DFT results

K2MoO4 (space group C2/m), (001) surface, ending in O over O and K, from the bulk band edges | r2SCAN | E$_{vac}$ − E$_{CBM}$: 2.16 eV
orthorhombic Na$_{3}$AgO$_{2}$ (space group No. 72), Ca on the Na site (Ca$_\text{Na}$), 4a (0, 0, 0.25), allowed μ$_{i}$ giving the lowest defect ΔH$_{f}$ | r2SCAN with HSE06 band edges | formation energy for E$_{F}$ in the middle of the band gap: 1.44 eV
La3AlO6 (space group Cmc21), F on O's site, site 8b at 0.16 0.01 0.27, in the growth that favours it most | r2SCAN with HSE06 band edges (remark: further charges may be stable) | formation energy at the VBM for charge state +1: -3.72 eV
monoclinic La$_{2}$W$_{3}$O$_{12}$ (lanthanum(III) tungstate) (space group No. 15), neutral missing W atom (v$_\text{W}$), Wyckoff 4e, x = 0, y = 0.88, z = 0.25, tungsten-rich growth conditions | r2SCAN | formation energy: 12.05 eV